{"compound": "K2AuAs", "space_group": "#63", "method": "r2SCAN+rVV10", "magnetization M [μ_B/atom]": 0.00}
{"compound": "Ba3SnN", "space_group": "#194", "method": "r2SCAN", "magnetization M [μ_B/atom]": 0.17}
{"compound": "Pa3Ni3Sn4", "space_group": "#220", "method": "r2SCAN", "magnetization M [μ_B/atom]": 0.00}
{"compound": "LiPd3Sn2", "space_group": "#191", "method": "r2SCAN", "magnetization M [μ_B/atom]": 0.00}
{"compound": "NbW2B4", "space_group": "Immm", "method": "PBE", "magnetization M [μ_B/atom]": 0.00}
{"compound": "Ag2Hg", "space_group": "Immm", "method": "r2SCAN", "magnetization M [μ_B/atom]": 0.00}
{"compound": "LaIr2Ge2", "space_group": "#129", "method": "r2SCAN", "magnetization M [μ_B/atom]": 0.00}
{"compound": "Ti3O2F", "space_group": "#123", "method": "r2SCAN", "magnetization M [μ_B/atom]": 0.00}